Compound & Space group & Case & Method & Remark & Energy of substitution [eV] \\
\hline
RuIr3 & P63/mmc & Co substituting for Ir, 1 in 18 & TM & doubtful: it includes the strain energy of another functional's geometry & 0.09 \\
trigonal HgO & P3221 & cobalt replacing mercury, substituted fraction x = 1/12 & r²SCAN+rVV10 & doubtful & -0.77 \\
monoclinic SrPb2Ti3O9 & Pm & tin replacing titanium (site 2 of 3), substituted fraction x = 1/6 & r²SCAN & - & 5.02 \\
cubic VCo3 & Pm-3m & niobium replacing vanadium, substituted fraction x = 1/8 & r²SCAN+SOC & - & 0.22 \\
tetragonal TiS2 & I41/amd & silver replacing titanium, substituted fraction x = 1/8 & r²SCAN & - & 6.01 \\
NaBH3 & P-1 & Li substituting for Na, 1 in 12 & r²SCAN & - & 0.10 \\
MgAl2O4 spinel & Fd-3m & Er substituting for Mg, 1 in 8 & PET-OMat-S (machine-learned potential) & - & 0.02 \\
NiAs-type ScTe & P63/mmc & Ti substituting for Sc, 1 in 18 & PET-OMat-S (machine-learned potential) & - & 1.25 \\
Sb4AsTe7 & P-3m1 & P substituting for As, 1 in 4 & PET-OMAD-S (machine-learned potential) & doubtful: it includes the strain energy of another functional's geometry & 0.47 \\
tetragonal RhCu2In & P4/mmm & mercury replacing indium, substituted fraction x = 1/8 & GGA-PBEsol & - & 0.67 \\
hexagonal Zr3O & P6322 & nickel replacing zirconium, substituted fraction x = 1/18 & r²SCAN+rVV10 & doubtful: it includes the strain energy of another functional's geometry & 1.59 \\
BaAg2SiSe2Te2 & C2 & Cl substituting for Se, 1 in 8 & optB88-vdW & doubtful: it includes the strain energy of another functional's geometry & 0.15 \\
A15 Nb3Ir & - & nickel replacing iridium, substituted fraction x = 1/8 & HSE & - & 2.24 \\
cubic Sc4Os7Ge6 & Im-3m & tantalum replacing scandium, substituted fraction x = 1/8 & SOGGA & - & 0.81 \\
TiMnFe4 & F-43m & Sc substituting for Ti, 1 in 4 & PET-OMat-S (machine-learned potential) & - & 0.33 \\
Hf5S4Se4Te2 & Cm & Bi substituting for Se (site 3 of 4), 1 in 8 & rVV10 & - & 2.66 \\
L12 Fe3Pt & Pm-3m & gold replacing platinum, substituted fraction x = 1/8 & MACE-MPA-0 (machine-learned potential) & - & 0.88 \\
B2 PdCu & Pm-3m & Hf substituting for Cu, 1 in 16 & r²SCAN & - & -3.19 \\
Na2TlAs & P21/m & Li substituting for Na (next to 4 As, 5 Na and 3 Tl), 1 in 24 & HSE & doubtful: it includes the strain energy of another functional's geometry & -0.24 \\
NiAs-type SnCu & - & antimony replacing copper, substituted fraction x = 1/16 & GGA-PBEsol & - & 1.26 \\
orthorhombic LuSBr & Pmmn & arsenic replacing sulfur, substituted fraction x = 1/8 & HSE06+D3(BJ) & doubtful: it includes the strain energy of another functional's geometry & 3.75 \\
tetragonal Y2NiN2 & I4/mmm & cobalt replacing nickel, substituted fraction x = 1/5 & HSE & doubtful: it includes the strain energy of another functional's geometry & 0.10 \\
Ti4Cu2O & Fd-3m & Fe substituting for Ti (6-fold site), 1 in 16 & r²SCAN+rVV10 & doubtful: the cells may be in different spin or electronic states, so their differences needn't come from the stated change & 0.79 \\
hexagonal BaPd3Ga2 & P6/mmm & silicon replacing gallium, substituted fraction x = 1/12 & PET-OMAD-S (machine-learned potential) & - & -0.12 \\